Formula	Space group	System	Method	Result
PbRuSr2O6	#123	-	SevenNet-l3i5 (machine-learned potential)	second-order elastic constant C44 38.27 GPa; νH 0.302; polycrystalline longitudinal sound velocity 5.395 km/s; transverse elastic wave velocity in the polycrystal 2.871 km/s; θD from the mean sound velocity 394.1 K
Pd3Sb	#221	-	r2SCAN meta-GGA	second-order elastic constant C44 40.83 GPa; νH 0.390; polycrystalline longitudinal sound velocity 4.334 km/s; transverse elastic wave velocity in the polycrystal 1.837 km/s; θD from the mean sound velocity 243.9 K
TiHf3C2Te2	#164	-	SevenNet-l3i5 (machine-learned potential)	second-order elastic constant C44 38.40 GPa; νH 0.360; polycrystalline longitudinal sound velocity 4.499 km/s; transverse elastic wave velocity in the polycrystal 2.107 km/s; θD from the mean sound velocity 273.0 K
Co2TiSc	#123	-	PET-OMat-S (machine-learned potential)	second-order elastic constant C44 56.58 GPa; νH 0.326; polycrystalline longitudinal sound velocity 5.674 km/s; transverse elastic wave velocity in the polycrystal 2.884 km/s; θD from the mean sound velocity 397.0 K
ScTiPbN	P-3m1	on the lattice of ScTiSnN	PET-MAD-S 1.6 (machine-learned potential)	second-order elastic constant C44 77.32 GPa; νH 0.246; polycrystalline longitudinal sound velocity 5.305 km/s; transverse elastic wave velocity in the polycrystal 3.080 km/s; θD from the mean sound velocity 407.9 K
TaTiPb2O6	#123	-	MACE-MPA-0 (machine-learned potential)	second-order elastic constant C44 65.07 GPa; νH 0.306; polycrystalline longitudinal sound velocity 5.217 km/s; transverse elastic wave velocity in the polycrystal 2.756 km/s; θD from the mean sound velocity 387.5 K
AlCuMg2Te4	#121	-	PET-OMat-S (machine-learned potential)	second-order elastic constant C44 22.29 GPa; νH 0.317; polycrystalline longitudinal sound velocity 3.818 km/s; transverse elastic wave velocity in the polycrystal 1.978 km/s; θD from the mean sound velocity 209.5 K
Zn2HgMg2Te5	#119	-	PET-OMat-S+D3(BJ) (machine-learned potential)	second-order elastic constant C44 20.25 GPa; νH 0.343; polycrystalline longitudinal sound velocity 3.381 km/s; transverse elastic wave velocity in the polycrystal 1.655 km/s; θD from the mean sound velocity 175.4 K
Al2Pt2LaMg	#164	-	PET-MAD-S 1.6 (machine-learned potential)	second-order elastic constant C44 23.94 GPa; νH 0.328; polycrystalline longitudinal sound velocity 3.792 km/s; transverse elastic wave velocity in the polycrystal 1.921 km/s; θD from the mean sound velocity 237.9 K
AlCo3Ti2	#123	-	MACE-MPA-0 (machine-learned potential)	second-order elastic constant C44 84.80 GPa; νH 0.327; polycrystalline longitudinal sound velocity 6.280 km/s; transverse elastic wave velocity in the polycrystal 3.188 km/s; θD from the mean sound velocity 455.5 K
ZnNiRhHf	#119	-	PET-OMat-S (machine-learned potential)	second-order elastic constant C44 80.76 GPa; νH 0.352; polycrystalline longitudinal sound velocity 4.572 km/s; transverse elastic wave velocity in the polycrystal 2.183 km/s; θD from the mean sound velocity 298.1 K
Al2In3P5	#160	-	PET-OMat-S (machine-learned potential)	second-order elastic constant C44 32.04 GPa; νH 0.274; HV (empirical estimate) 5.397 GPa; polycrystalline longitudinal sound velocity 5.484 km/s; transverse elastic wave velocity in the polycrystal 3.060 km/s; θD from the mean sound velocity 351.3 K